Computed values

1. an O vacancy with added H near the interface of amorphous HfO2 on amorphous SiO2 (model 2), 0.3 Å into the amorphous HfO2 from interface 1: HISS (remark: one site in one model; the same calculation in HSE06 missed its lab check) (+1/-1) charge transition level above the VBM of amorphous HfO2 5.04 eV